Simulation summary

Within hybrid DFT (HSE06), ZrCuNi3Ga (R3m) is found to have a density of electronic states g(E) within roughly 0.4 eV on either side of the Fermi level of 0.486 states/eV per atom and a highest Γ-point phonon frequency of the simulation cell of 371.2 cm^-1. Within DFT (r2SCAN), digold trioxide (Au2O3) (Fdd2) is found to have a bulk modulus of 103 GPa. BS3Sc (C2/m) was studied in PET-OMAD-S (machine-learned potential), where its Hill-averaged shear modulus G_H equals 47.77 GPa, its modulus of elasticity (Hill average) equals 120.2 GPa, its ν (Hill average) equals 0.259, its polycrystalline longitudinal elastic wave velocity v_l equals 6.807 km s⁻¹, its aggregate shear-wave velocity V_S equals 3.884 km s⁻¹ and its Θ_D (elastic) equals 510.7 K. CdNi4Yb (F-43m) (-3% equibiaxial strain in (111)) was studied in DFT (PBEsol) (remark: without LO-TO splitting), where its highest-frequency Γ mode without LO–TO splitting equals 352 cm^-1. Sc2CrS4 (C2/m) was studied in hybrid DFT (HSE06), where its magnetization M equals 0.57 μB/atom. Sr5Al (R32) was studied in DFT (r2SCAN), where its direction-averaged Drude plasma frequency equals 1.902 eV, its bare in-plane plasma frequency ω_p,ab equals 1.831 eV, its unscreened plasma frequency along c equals 2.037 eV, its orientationally averaged ρλ figure of merit equals 30.20 10⁻¹⁶ Ω m², its in-plane ρλ product equals 34.40 10⁻¹⁶ Ω m² and its (ρλ)_c equals 24.27 10⁻¹⁶ Ω m². Within DFT (PBEsol), AgLaSSe2Sr (Cmcm) is found to have a calculated E_g^dir of 1.879 eV. LaNiCuGa (R3m) (+3% uniaxial strain along [1-100], other dimensions held) was studied in hybrid DFT (HSE06), where its calculated band gap equals 0.00 eV. Within DFT (r2SCAN), NaErSe2 (R-3m) is found to have a magnetization M of 0.75 μB/atom. HfS6Zr2 (C2/m) was studied in r2SCAN+D3(BJ)-ATM, where its mean electronic dielectric constant ε_∞ equals 8.897 and its static refractive index n(0) averaged over directions equals 2.983. CdWN2 (P63mc) was studied in PET-OMat-S (machine-learned potential) (remark: without LO-TO splitting), where its highest-frequency Γ mode without LO–TO splitting equals 694 cm^-1. Cu2MgTa (P4/mmm) was studied in DFT (PBEsol), where its density of electronic states g(E) within roughly 0.2 eV on either side of the Fermi level equals 0.597 states/eV per atom, its average Fermi velocity equals 5.670 10⁵ m/s, its Hill-averaged shear modulus G_H equals 49.93 GPa, its modulus of elasticity (Hill average) equals 131.5 GPa, its elastic stiffness c11 equals 165.5 GPa and its elastic stiffness c12 equals 95.29 GPa. Within MS-B86bl, scandium trialuminide (ScAl3) (R-3m) is found to have a cell volume per atom of 17.4 Å³ per atom. Within GAM, BaSr5SPo3Te2 (Cm) (remark: doubtful) is found to have an effective mass of electrons of 0.41 m₀. AgAu2In2Ni (C2) (+3% equibiaxial strain in (010)) was studied in DFT (r2SCAN) (remark: doubtful: two programs disagree under PBEsol), where its d_max from Au to its first coordination shell equals 3.098 Å. half-Heusler LuNiSb (F-43m) was studied in optB86b-vdW, where its calculated E_g^dir equals 1.146 eV.